Computed values

Q: What does PBEsol ΔSCF on r²SCAN+rVV10 geometries give for a C atom (in C6H18N3O3Zr; bonded to 2 H, N and O) of the adsorbed product of the step O-Zr(NMe2)3* + O3 → O-Zr(NMe2)2(NMeCH2-OOOH)* (earlier: Zr(NMe2)4 binds at O-H and loses NMe2 as HNMe2) on α-cristobalite SiO$_{2}$(101) with 4.9 Q³ silanols/nm² (adsorption density 0.61 nm⁻²) (remark: not checked against measurements; the product may have lower forms)?
A: The core-level C 1s binding-energy shift (relative to C bonded to 3 H and N in gaseous Zr(NMe2)4, a mean over 8 such atoms) is 1.66 eV.

Q: What does DD-PBE0 on HSE06 geometries give for Mn on Ga's site next to Si on Ga's site in wurtzite GaN [P63mc] (charge 0, spin 5/2, about Cs symmetry, nucleus: Ga with 4 N at 1.91 to 1.96 Å, 3.18 Å from the atom with the most spin)?
A: The quadrupole coupling eQVzz/h of ⁶⁹Ga is -10.9 MHz and the net spin on the atom (in its Voronoi cell) is 0.010 electrons.

Task: estimate the DFT (LDA) result for perovskite SrHfO3 with 1 Cd for Sr in 8 formula units (stress-free, space group P-4m2, pseudocubic axes a ≤ b ≤ c) (remark: not checked against measurements).
Answer: lattice constant a 4.015 Å, lattice constant b 4.015 Å, lattice constant c 4.044 Å, volume per formula unit 65.18 Å³ and mean bond angle at the anions that join octahedra 154.6 degrees

Q: What does ωB97M-V//r²SCAN+rVV10 give for Cl2 adsorbed on hydroxylated β-Ga2O3(010), with 5.8 terminal OH and 5.8 bridging OH per nm² (coverage 0.73 per nm², intact) (remark: not checked against measurements)?
A: The adsorption energy (negative if bound) is -0.17 eV.

Q: What does RPBE on rescaled r²SCAN geometries give for a free-standing 1.17 nm thick (110) film of Nb [Im$\bar{3}$m] (thickness: 5 atomic layers, adsorbate: O (ordered, top side only), coverage: 6.4 atoms/nm²) (remark: not checked against measurements)?
A: The adsorption energy per O atom (against ½ O2, negative if bound, without zero-point energy) is -4.12 eV.

Task: estimate the HISS + one-dimensional multiphonon theory with HSE06 coupling result for Cr on Al's site in rhombohedral LaAlO3 [R-3c] (net spin 2 μB at charge +1 and 3 μB at charge 0) (remark: the carrier changes its orbital on the way; from an extrapolated curve; depends on where the coupling is taken; such values missed their lab check badly, and real capture can be far faster).
Answer: direct multiphonon capture cross-section at 300 K (hole capture at charge 0) 2.2e-16 cm²

Task: estimate the r²SCAN+rVV10 result for the band of the wag of SiH2 bonded to Ge and Si (one mode per cell) at the reacting site after the step Si2H6(g) → Si2H5* + H* (at neighbouring atoms of two dimers in one row (bare Si and bare Ge)) on clean Si(001)-(2×1) surface (cell area 2.4 nm²) (remark: not checked against measurements; the product may have lower forms).
Answer: infrared intensity (per cell, field normal to the surface) 25 km/mol

Q: What does DFT-r2SCAN give for Ar trapped at a vacancy in Pt [Fm$\bar{3}$m] (Ar at a site neighboring 12 Pt) (remark: not checked against measurements; run without spin, though r2SCAN would give the crystal moments; the small cell strains the interstitial, raising its energy)?
A: The binding energy of interstitial Ar to the vacancy (positive if they attract, without zero-point energy) is 5.34 eV and the binding energy of interstitial Ar to the vacancy (positive if they attract, with zero-point energy) is 5.34 eV.

Task: estimate the HISS result for a Si vacancy near the interface of pseudomorphic Si on Si$_{0.75}$Ge$_{0.25}$(001) (2.0 Å into Si from interface 1, 4-fold Si-coordinated site) (remark: one site in one model; a nearby site is lower; a lower state of another sort isn't counted; the same calculation in HSE06 missed its lab check).
Answer: effective correlation energy U (charge +1) 0.34 eV, effective correlation energy U (charge 0) 0.42 eV and effective correlation energy U (charge -1) 0.45 eV

Q: What does r²SCAN + one-dimensional multiphonon theory with HSE06 coupling give for Au replacing Al in AlN (net magnetization 2 μB (q = 0), 1 μB (q = -1)) (remark: from an extrapolated curve; other routes probably dominate; such values missed their lab check badly, and real capture can be far faster)?
A: The direct multiphonon capture cross-section at 300 K (hole capture at charge -1) is 5.9e-24 cm².

Task: estimate the HSE06 ΔSCF on r²SCAN+rVV10 geometries result for a Cl atom (bonded to Si of the surface; one of 2 alike) of reacted Si2Cl6 (split into Cl4Si2 (on N and Si) and 2 × Cl (on Si)) on bare (0001) β-Si$_{3}$N$_{4}$ (adsorption density 0.67 nm⁻²) (remark: not checked against measurements; the surface is metastable, as it has a lower form; other products may be lower).
Answer: core-level Cl 2p3/2 binding-energy shift (relative to Cl bonded to Si in gaseous Si2Cl6) -1.67 eV

Q: What does r²SCAN molecular dynamics give for a recoiling O atom in InGaZnO$_{4}$ (Ga/Zn-ordered layered cell with b shortest and c longest, coordinated by 1 Ga and 3 In, 182-atom cell, 0 K, kick direction [-0.93 1 -0.13], 51° off the closest bond direction, missing the O atom 3.3 Å downrange by 0.7 Å, one MD trajectory at 20.6 eV recoil energy)?
A: The final distance of the struck atom from its site is 5.2 Å.

Task: estimate the optB88-vdW//rev-vdW-DF2 result for SiH$_{3}$OC(CH$_{3}$)(CHC(CH$_{3}$)(O))* → SiH$_{2}$OC(CH$_{3}$)(CHC(CH$_{3}$)(O))* + H* on Ni/Si-terminated NiSi(010) (axes b < a < c) (remark: the same calculation in rev-vdW-DF2 missed its lab check; the barrier may be too low, as DFT didn't follow the whole path).
Answer: energy of the transition state relative to the gas-phase reactant -2.77 eV

Task: estimate the DFT-HSE06 result for an As vacancy with added H near the interface of Al2O3 on In-terminated InAs(001) (2.0 Å into the InAs from interface 1, the upper cation-terminated (001) face of InAs against Al2O3) (remark: one site in one model; the passivant doesn't stay bonded at the defect; its depth differs with its charge).
Answer: net spin moment (charge state -2) 0.00 μB, length of the H atom's shortest bond, to O (charge state -2) 0.961 Å and intrinsic atomic orbital (IAO) charge of the H atom (charge state -2) 0.38 e

Task: estimate the HSE06-D3//r²SCAN+rVV10 result for adsorption system of CHF$_{3}$ on hydroxylated In$_{2}$O$_{3}$(111) (bixbyite), 3.4 bridging OH nm^-2 (associative (non-dissociative) adsorption at 0.56 nm⁻²) (remark: not checked against measurements).
Answer: adsorption energy (negative if bound) -0.47 eV

Task: estimate the HSE06 ΔSCF on r²SCAN+rVV10 geometries result for a C atom (in C5H7O2; bonded to H and 2 C) of reacted acetylacetone (enol) (split into C5H7O2 (on Ti) and H (on O)) on pristine (110) facet of rutile-type TiO$_{2}$ (adsorption density 0.87 nm⁻²) (remark: other products may be lower).
Answer: core-level C 1s binding energy (from the vacuum level of the adsorbate-free surface, calibrated to one measured line) 290.11 eV

Task: estimate the rev-vdW-DF2 result for an ordered monolayer of the thiol C6H5F9S (R-SH → RS* + ½ H2, R = 1H,1H,2H,2H-perfluorohexyl) on clean Al(111) (grafting density 2.42 molecules/nm², 1 per simulation cell) (remark: not checked against measurements).
Answer: work function of the uncoated surface 4.24 eV

Task: estimate the DFT-r2SCAN result for Ge at the Cu/SiO$_{2}$ coincidence phase boundary, (111) plane of Cu against the O-terminated (0001) plane of α-quartz SiO$_{2}$ (one impurity atom per 0.66 nm², near-coincidence match of 4:1 surface cells, in-plane rotation 0°, misfit accommodated by straining SiO$_{2}$ 2.8% and 2.8%) (remark: not checked against measurements; an idealized interface, with no sites tried inside the SiO2; the conductor would break within itself first; the bare oxygen-rich face may have a lower form).
Answer: free-surface segregation energy from a substitutional site in bulk Cu (negative if bound) (solute on the Cu fracture surface) -0.99 eV

Q: What does ωB97M-V//r²SCAN+rVV10 give for bare m-ZrO$_{2}$($\bar{1}$11) with adsorbed HI (associative (non-dissociative) adsorption at 0.75 nm⁻²) (remark: not checked against measurements; at best metastable, as a reacted form is lower in r2SCAN+rVV10)?
A: The adsorption energy (negative if bound) is -0.56 eV.

Q: What does DFT-r2SCAN give for cleavage on the (11-20) plane of Ti [P6$_{3}$/mmc] (bulk interplanar distance at the cut d = 1.47 Å) (remark: in r2SCAN the structure is unstable, or nearly so, even before it's strained; r2SCAN probably overstates the clean faces' magnetism)?
A: The largest atomic magnetic moment (at a rigid opening of 0.8 Å) is 0.46 μB, the largest atomic magnetic moment (at a rigid opening of 1.05 Å) is 0.58 μB, the largest atomic magnetic moment (at a rigid opening of 1.4 Å) is 0.73 μB, the largest atomic magnetic moment (at a rigid opening of 1.9 Å) is 0.85 μB, the largest atomic magnetic moment (at a rigid opening of 2.6 Å) is 0.90 μB and the largest atomic magnetic moment (at a rigid opening of 3.6 Å) is 0.90 μB.

Task: estimate the TASK on r²SCAN geometries result for Si3Ge (P-4m2) with Tl on 12.5% of the Ge sites (1.5×10²¹ cm⁻³) (ordered alloy, periodic array of neutral dopants, at the undoped r2SCAN lattice, no spin-orbit coupling) (remark: not checked against measurements).
Answer: calculated band gap of the undoped host 0.756 eV

Task: estimate the harmonic transition-state theory on optB88-vdW//rev-vdW-DF2 result for SiCH2CHCH2(ads) → CH2CHCH2(ads) + Si(ads) on CoSi2(110) (Co/Si termination) (remark: the same calculation in rev-vdW-DF2 missed its lab check on barriers).
Answer: log10 of the forward rate constant in s⁻¹ (200 °C) 4.3, log10 of the forward rate constant in s⁻¹ (300 °C) 5.8, log10 of the forward rate constant in s⁻¹ (400 °C) 6.8 and log10 of the backward rate constant in s⁻¹ (300 °C, per site at unit coverages) 6.7

Task: estimate the r²SCAN + T-matrix and Boltzmann transport result for F replacing P in cubic BP (charge state -1, 1 unpaired electron, off-center F, free-carrier scattering neglected, defect concentration 1×10²⁰ cm⁻³) (remark: this method missed its lab check on dopants that give free carriers; leaves out scattering by the defect's spin or reorientation).
Answer: lattice thermal conductivity at 200 K 244 W/(m K), lattice thermal conductivity at 400 K 118 W/(m K) and lattice thermal conductivity at 600 K 86.2 W/(m K)

Q: What does harmonic transition-state theory on r²SCAN+rVV10//rev-vdW-DF2 give for AlH(CH$_{3}$)$_{2}$(a) → Al(CH$_{3}$)$_{2}$(a) + H(a) on Al-terminated Al$_{3}$Ti(110) predosed to a coverage of 8.6 Br atoms/nm² (surface cell area 1.4 nm²) (remark: the same calculation in rev-vdW-DF2 missed its lab check on clean surfaces' barriers; the layer has a lower arrangement that the search missed; the surface itself rearranges; counts from the reactant's rearranged layer; may include a further rebuilding of the surface; a lower path, on which other bonds change too, may exist; any barrier to entering the layer is left out)?
A: The log10 of the reaction probability per collision from the gas (300 °C, if the layer doesn't block it) is -1.0.

Task: estimate the ωB97X-D3(BJ) result for Mo(CH$_{2}$CHCHCH$_{2}$)$_{2}$ + CH$_{4}$ → MoH(CH$_{2}$CHCHCH$_{2}$)$_{2}$(CH$_{3}$) (gas phase, oxidative addition).
Answer: Hirshfeld charge on the Mo in the product 0.53 e

Task: estimate the optB86b-vdW on r²SCAN geometries result for Ni migration by the vacancy mechanism in RuSi [Pm-3m] (on Si's site, paired with a vacancy of Si) (remark: not checked against measurements; activation energies built on it missed their lab check).
Answer: migration barrier (in all three dimensions) 2.71 eV and top of the highest hop in which the guest moves (above the lowest guest-vacancy pair) 2.71 eV

Q: What does LC-ωPBE-D3(BJ)/SMD//B3LYP-D4 with no outer waters give for the aqueous equilibrium [Ga(C2H3O2)2(H2O)4]⁺ + C2H3O2⁻ ⇌ [Ga(C2H3O2)3(H2O)3] + H2O (ligand, in any protonation state: acetate) (remark: the same calculation in ωB97M-V/SMD missed its lab check; the method's mean absolute error on like measurements is 10.4 log units)?
A: The log10 of the binding constant at 25 °C is 9.4.

Task: estimate the r²SCAN-D4//ωB97X-D3(BJ) result for the gas-phase ion-pair formation e⁻ + YCp2(SH) → YCp2⁺ + SH⁻ + e⁻ (remark: not checked against measurements).
Answer: thermochemical threshold energy at 0 K 6.78 eV

Q: What does RPBE + transition-state theory with a kT/h prefactor give for a C dangling-bond centre (C adatom over second-layer C, three Si neighbours) near the SiO$_{2}$ interface of polar-face 4H-SiC (0.5 Å into the amorphous SiO2 from interface 1, the Si face, (0001), of 4H-SiC against SiO2, total charge 0, reaction: among the atoms of C• + H2O, a step that breaks Si-C and O-H and forms C-H) (remark: one path at one site in one model; a more direct path may be much lower; not checked against measurements)?
A: The log10 of the zero-point-corrected reverse rate per second (at 125 °C) is -25.3 and the log10 of the zero-point-corrected reverse rate per second (at 400 °C) is -9.4.

Task: estimate the DFT-HSE06 result for a H interstitial defect complexed with C replacing B in BN [F$\bar{4}$3m] (charge +1, spin 1/2, about C3v symmetry, nucleus: B with 4 N at 1.53 to 1.57 Å, 3.0 Å from the atom with the most spin, mean of 3 alike) (remark: in a test radical the isotropic part was over 25% off the all-electron value).
Answer: isotropic ¹¹B hyperfine coupling a -6.34 MHz and axial ¹¹B hyperfine coupling b (A∥ = a + 2b) 1.14 MHz

Q: What does RPBE give for diffusion of the interstitial H along the coincidence interface of IrAl(110) with Ta-terminated WC-type TaN(0001) (9:16 lattice match, 5.9° rotation, strains of -0.4% and -4.2% in TaN) (remark: the same calculation in r2SCAN missed its lab check; an idealized interface)?
A: The migration barrier (along [001]) is 0.65 eV, the migration barrier (along [1-10]) is 0.65 eV, the migration barrier in the easiest direction minus the bulk's is 0.09 eV and the migration barrier in the easiest direction minus the bulk's, plus the segregation energy is -1.33 eV.

Q: What does HSE06-D3(BJ)//r²SCAN+rVV10 give for the reaction Ni* + F* + HNMe2(g) → Ni(NMe2)* + HF(g) at a top Ni atom (originally bonded to 5 F) on NiF$_{2}$(110) slab (1.20 nm² surface cell) (remark: not checked against measurements)?
A: The reaction energy of the ligand's uptake is 1.48 eV.